DFT results

non-crystalline Al2O3 carrying 7.2 fluorine atoms per nm² of surface, N atom (bonded to 2 C and Si, and to Al of the surface) of intact adsorbed SiMe3(NMe2), adsorbed at an areal density of 0.90/nm² | HSE06 ΔSCF on r2SCAN+rVV10 geometries (remark: not checked against measurements; one small patch, and a learned potential made the glass; the surface is metastable, as it has a lower form; a bond of the surface opens) | core-level N 1s binding-energy shift (relative to N bonded to 2 C and Si in gaseous SiMe3(NMe2)) 2.48 eV